When CuPt5Si [#123] is calculated with r2SCAN+SOC, the density of states within about 0.2 eV of the Fermi level is 0.708 states/eV per atom.

We ran DFT-r2SCAN on Ir2CrGe [#225] and found that its density of states within about 0.2 eV of the Fermi level is 0.581 states/eV per atom, its mean Fermi velocity is 2.619 10⁵ m/s, its spin polarisation near the Fermi level is 98.02 % and its largest spin moment on one atom is 2.862 μB.

We ran DFT-PBEsol on VFeSc2O6 [#146] ((0001)-plane biaxial strain: -0.8%) (remark: doubtful) and found that its density of states within about 0.2 eV of the Fermi level is 0.379 states/eV per atom, its spin polarisation near the Fermi level is -100 %, its largest spin moment on one atom is 3.437 μB, its energy relative to the unstrained cell is 1.476 meV/atom and its mean in-plane stress, positive in tension is -2.919 GPa.

When Pd6AuCu [P4/mmm] (+1.2% uniaxial strain along [001]) is calculated with DFT (LDA) (remark: doubtful), the density of states within about 0.2 eV of the Fermi level is 1.061 states/eV per atom.

When SnCuSr [#194] is calculated with DFT-HSE06, the density of states within about 0.2 eV of the Fermi level is 0.545 states/eV per atom, the elastic constant C11 is 61.61 GPa, the elastic constant C12 is 71.13 GPa, the elastic constant C13 is 23.82 GPa, the elastic constant C33 is 56.27 GPa and the elastic constant C44 is 24.36 GPa.

When HfPtTe4 [P2/m] is calculated with vdW-DF2, the density of states within about 0.2 eV of the Fermi level is 0.326 states/eV per atom.

We ran HSE06+D3(BJ) on ordered ZrS1.5Se0.5 [#42] (at p = 4 GPa) and found that its density of states within about 0.2 eV of the Fermi level is 0.152 states/eV per atom.

We ran SOGGA on Ni2CoFeMn2 [#156] and found that its density of states within about 0.2 eV of the Fermi level is 1.455 states/eV per atom, its spin polarisation near the Fermi level is -23.26 % and its largest spin moment on one atom is 3.079 μB.

We ran DFT (LDA) on cobalt(III) selenide (Co2Se3) [#11] and found that its density of states within about 0.2 eV of the Fermi level is 0.757 states/eV per atom.

We ran MS0 on TaHf2Se4Te2 [#12] ([010], [001] shear strain component = +2.25%) and found that its density of states within about 0.2 eV of the Fermi level is 0.362 states/eV per atom.

We ran OFR2 on Sn4CuNi2 [#166] and found that its density of states within about 0.2 eV of the Fermi level is 0.357 states/eV per atom.

We ran DFT-PBEsol on Ni2Sr2As2N [#12] (uniaxial [001] strain of -1%) and found that its density of states within about 0.2 eV of the Fermi level is 0.584 states/eV per atom, its energy relative to the unstrained cell is 0.574 meV/atom and its uniaxial stress, positive in tension is -1.067 GPa.

When Pb3Al2La2Ge [#156] (uniaxial [11-20] strain of +0.8%) is calculated with SG4, the density of states within about 0.2 eV of the Fermi level is 0.544 states/eV per atom.

When SnNi2La2SiAs2 [#99] ((001)-plane biaxial strain: +1%) is calculated with DFT-PBEsol, the density of states within about 0.2 eV of the Fermi level is 0.637 states/eV per atom, the energy relative to the unstrained cell is 1.927 meV/atom and the mean in-plane stress, positive in tension is 1.472 GPa.

When Cd6Au [R-3] is calculated with DFT-PBEsol, the density of states within about 0.2 eV of the Fermi level is 0.297 states/eV per atom.

We ran DFT-r2SCAN on Cd2PtY3 [#164] and found that its density of states within about 0.2 eV of the Fermi level is 0.568 states/eV per atom.

When Ir8Fe [I4/mmm] is calculated with DFT (LDA), the density of states within about 0.2 eV of the Fermi level is 0.969 states/eV per atom, the spin polarisation near the Fermi level is 6.89 % and the largest spin moment on one atom is 1.945 μB.

When Cr8Ta [#139] is calculated with TPSS, the density of states within about 0.2 eV of the Fermi level is 0.625 states/eV per atom.

When Cu3Pt2Co2 [#12] ((001)-plane biaxial strain: +0.75%) is calculated with HSE03, the density of states within about 0.2 eV of the Fermi level is 0.333 states/eV per atom, the spin polarisation near the Fermi level is -28.67 % and the largest spin moment on one atom is 2.329 μB.

When LaN2 [#225] is calculated with DFT (LDA), the density of states within about 0.2 eV of the Fermi level is 1.422 states/eV per atom and the mean Fermi velocity is 2.967 10⁵ m/s.

When Zn5RuSc [#123] ((001)-plane biaxial strain: -2.4%) is calculated with MS-PBEl, the density of states within about 0.2 eV of the Fermi level is 0.555 states/eV per atom.

When Ni5V [#65] (uniaxially strained by +3% along [001], zero transverse strain) is calculated with DFT-r2SCAN, the density of states within about 0.2 eV of the Fermi level is 1.061 states/eV per atom, the energy relative to the unstrained cell is 9.030 meV/atom and the uniaxial stress, positive in tension is 8.743 GPa.

When PtPdGe [#186] is calculated with SCAN, the density of states within about 0.2 eV of the Fermi level is 0.330 states/eV per atom.

We ran DFT-r2SCAN on Cu2NiBa [#160] and found that its density of states within about 0.2 eV of the Fermi level is 0.548 states/eV per atom and its mean Fermi velocity is 5.054 10⁵ m/s.